Calculated properties

RPBE predicts that the •As(Ga2As) dangling bond near the Al2O3/GaAs(001) interface with As termination (1.6 Å into the GaAs from interface 2, the lower As-terminated (001) face of GaAs against Al2O3, total charge 0, reaction: among the atoms of As-H + HF, a step that breaks As-H, As-H, Ga-As and Al-F and forms As-As, As-H, Ga-H, Al-F, O-Al and Al-F) (remark: one path at one site in one model; an end point may not be fully relaxed; the path dips below its start; not checked against measurements) has an IS energy vs. isolated neutral passivated site + HF(g) of -1.01 eV.
HISS predicts that a Si DB backed by three O atoms near the Si(110)/SiO2 interface (4.3 Å into the amorphous SiO2 from interface 2, total charge 0, reaction: Si-H + HF → Si-F + H2) (remark: one path at one site in one model; the reactants have a lower arrangement; not checked against measurements) has an IS energy vs. isolated neutral passivated site + HF(g) of 0.14 eV.